{"formula": "tetragonal scheelite lutetium niobate", "case": "+0.8% biaxial strain in the (001) plane", "xc": "DFT-HSE06", "volume [Å³/atom]": 12.1}
{"formula": "NbWGaC", "sg": "Pm", "xc": "PET-MAD-S 1.6 (machine-learned potential)", "formation energy [eV/atom]": -0.30}
{"formula": "CaAu2SiS4", "sg": "I222", "xc": "DFT-PBEsol", "remark": "doubtful: it relaxed to a cell whose proportions differ from the given one's by over 8%", "hole mass (harmonic mean over directions) [m_e]": 0.450}
{"formula": "C8H6O4S2W", "sg": "P-1", "xc": "SOGGA", "calculated band gap [eV]": 1.94}
{"formula": "Re3Pt", "sg": "Pm-3m", "xc": "DFT-r2SCAN", "formation energy [eV/atom]": -0.07}
{"formula": "SrP", "sg": "Fm-3m", "xc": "DFT-r2SCAN", "density of states within about 0.2 eV of the Fermi level [states/eV per atom]": 1.572, "mean Fermi velocity [10⁵ m/s]": 3.149, "energy relative to the C2/m structure [meV/atom]": 253.7}
{"formula": "Co2HfPt2Zn2Zr", "sg": "P-4m2", "xc": "SevenNet-l3i5 (machine-learned potential)", "elastic constant C44 [GPa]": 44.32, "Poisson's ratio (Hill average)": 0.447, "longitudinal speed of sound in a polycrystal [km/s]": 3.803, "transverse speed of sound in a polycrystal [km/s]": 1.181, "elastic Debye temperature [K]": 161.2}
{"formula": "Hg3Mg3Se5Te", "sg": "C2/m", "xc": "BLYP", "remark": "doubtful: it includes the strain energy of another functional's geometry", "formation energy [eV/atom]": -0.66}